Computed values

BaIr2B2 (I4/mmm) by a learned potential, harmonic, on a structure that the potential relaxed and DFT didn't -> lowest zone-center optical phonon frequency (MLIP, imaginary shown as negative) 81 cm-1, highest zone-centre mode wavenumber from an ML force field neglecting LO/TO splitting 586 cm-1, lowest phonon frequency at cell-doubling wavevectors from a machine-learning potential (negative if imaginary) 42 cm-1, most negative phonon frequency (MLIP, 0 if no imaginary modes) 0 cm-1, maximum phonon frequency (machine-learning potential) 679 cm-1, first moment of the normalised phonon DOS from a machine-learned potential 286 cm-1
Rh4Zn3Sn (P4/mmm) by a learned potential, harmonic, on a structure that the potential relaxed and DFT didn't -> lowest zone-center optical phonon frequency (MLIP, imaginary shown as negative) 97 cm-1, highest zone-centre mode wavenumber from an ML force field neglecting LO/TO splitting 253 cm-1, lowest phonon frequency at cell-doubling wavevectors from a machine-learning potential (negative if imaginary) 71 cm-1, most negative phonon frequency (MLIP, 0 if no imaginary modes) 0 cm-1, maximum phonon frequency (machine-learning potential) 264 cm-1, first moment of the normalised phonon DOS from a machine-learned potential 169 cm-1
ScInTe3 (R3m) by a learned potential, harmonic, on a structure that the potential relaxed and DFT didn't -> lowest zone-center optical phonon frequency (MLIP, imaginary shown as negative) 29 cm-1, highest zone-centre mode wavenumber from an ML force field neglecting LO/TO splitting 249 cm-1, lowest phonon frequency at cell-doubling wavevectors from a machine-learning potential (negative if imaginary) 21 cm-1, most negative phonon frequency (MLIP, 0 if no imaginary modes) 0 cm-1, maximum phonon frequency (machine-learning potential) 256 cm-1, first moment of the normalised phonon DOS from a machine-learned potential 123 cm-1
Ti3SiO (Cmcm), element: Si by a learned potential, harmonic, on a structure that the potential relaxed and DFT didn't -> lowest zone-center optical phonon frequency (MLIP, imaginary shown as negative) 177 cm-1, highest zone-centre mode wavenumber from an ML force field neglecting LO/TO splitting 541 cm-1, lowest phonon frequency at cell-doubling wavevectors from a machine-learning potential (negative if imaginary) 103 cm-1, most negative phonon frequency (MLIP, 0 if no imaginary modes) 0 cm-1, maximum phonon frequency (machine-learning potential) 543 cm-1, first moment of the normalised phonon DOS from a machine-learned potential 311 cm-1
Zn2MnPd2O8 (C2/m) by a learned potential, harmonic, on a structure that the potential relaxed and DFT didn't -> lowest zone-center optical phonon frequency (MLIP, imaginary shown as negative) 131 cm-1, highest zone-centre mode wavenumber from an ML force field neglecting LO/TO splitting 696 cm-1, lowest phonon frequency at cell-doubling wavevectors from a machine-learning potential (negative if imaginary) 29 cm-1, most negative phonon frequency (MLIP, 0 if no imaginary modes) 0 cm-1, maximum phonon frequency (machine-learning potential) 721 cm-1, first moment of the normalised phonon DOS from a machine-learned potential 397 cm-1
KCuZrSe₃ (Cmcm) by a learned potential, harmonic, on a structure that the potential relaxed and DFT didn't -> lowest zone-center optical phonon frequency (MLIP, imaginary shown as negative) 33 cm-1, highest zone-centre mode wavenumber from an ML force field neglecting LO/TO splitting 243 cm-1, lowest phonon frequency at cell-doubling wavevectors from a machine-learning potential (negative if imaginary) 17 cm-1, most negative phonon frequency (MLIP, 0 if no imaginary modes) 0 cm-1, maximum phonon frequency (machine-learning potential) 258 cm-1, first moment of the normalised phonon DOS from a machine-learned potential 139 cm-1
Hf₆CoBi₂ (P6̄2m) by a learned potential, harmonic, on a structure that the potential relaxed and DFT didn't -> lowest zone-center optical phonon frequency (MLIP, imaginary shown as negative) 68 cm-1, highest zone-centre mode wavenumber from an ML force field neglecting LO/TO splitting 206 cm-1, lowest phonon frequency at cell-doubling wavevectors from a machine-learning potential (negative if imaginary) 47 cm-1, most negative phonon frequency (MLIP, 0 if no imaginary modes) 0 cm-1, maximum phonon frequency (machine-learning potential) 225 cm-1, first moment of the normalised phonon DOS from a machine-learned potential 116 cm-1
SrPt₂As₂ (P2₁/c), element: Sr by a learned potential, harmonic, on a structure that the potential relaxed and DFT didn't -> lowest zone-center optical phonon frequency (MLIP, imaginary shown as negative) 48 cm-1, highest zone-centre mode wavenumber from an ML force field neglecting LO/TO splitting 237 cm-1, lowest phonon frequency at cell-doubling wavevectors from a machine-learning potential (negative if imaginary) 32 cm-1, most negative phonon frequency (MLIP, 0 if no imaginary modes) 0 cm-1, maximum phonon frequency (machine-learning potential) 244 cm-1, first moment of the normalised phonon DOS from a machine-learned potential 131 cm-1
strontium metagermanate (P1̄) by a learned potential, harmonic, on a structure that the potential relaxed and DFT didn't -> lowest zone-center optical phonon frequency (MLIP, imaginary shown as negative) 44 cm-1, highest zone-centre mode wavenumber from an ML force field neglecting LO/TO splitting 920 cm-1, lowest phonon frequency at cell-doubling wavevectors from a machine-learning potential (negative if imaginary) 30 cm-1, most negative phonon frequency (MLIP, 0 if no imaginary modes) 0 cm-1, maximum phonon frequency (machine-learning potential) 929 cm-1, first moment of the normalised phonon DOS from a machine-learned potential 360 cm-1
RbHS3 (P21) by a learned potential, harmonic, on a structure that the potential relaxed and DFT didn't -> lowest zone-center optical phonon frequency (MLIP, imaginary shown as negative) 36 cm-1, highest zone-centre mode wavenumber from an ML force field neglecting LO/TO splitting 2248 cm-1, lowest phonon frequency at cell-doubling wavevectors from a machine-learning potential (negative if imaginary) 24 cm-1, most negative phonon frequency (MLIP, 0 if no imaginary modes) 0 cm-1, maximum phonon frequency (machine-learning potential) 2293 cm-1, first moment of the normalised phonon DOS from a machine-learned potential 389 cm-1
MgTi₄N₅ (Immm) by a learned potential, harmonic, on a structure that the potential relaxed and DFT didn't -> lowest zone-center optical phonon frequency (MLIP, imaginary shown as negative) 173 cm-1, highest zone-centre mode wavenumber from an ML force field neglecting LO/TO splitting 624 cm-1, lowest phonon frequency at cell-doubling wavevectors from a machine-learning potential (negative if imaginary) 47 cm-1, most negative phonon frequency (MLIP, 0 if no imaginary modes) 0 cm-1, maximum phonon frequency (machine-learning potential) 668 cm-1, first moment of the normalised phonon DOS from a machine-learned potential 414 cm-1
Sc₆Ru₅Ag (Immm) by a learned potential, harmonic, on a structure that the potential relaxed and DFT didn't -> lowest zone-center optical phonon frequency (MLIP, imaginary shown as negative) 107 cm-1, highest zone-centre mode wavenumber from an ML force field neglecting LO/TO splitting 292 cm-1, lowest phonon frequency at cell-doubling wavevectors from a machine-learning potential (negative if imaginary) 66 cm-1, most negative phonon frequency (MLIP, 0 if no imaginary modes) 0 cm-1, maximum phonon frequency (machine-learning potential) 313 cm-1, first moment of the normalised phonon DOS from a machine-learned potential 182 cm-1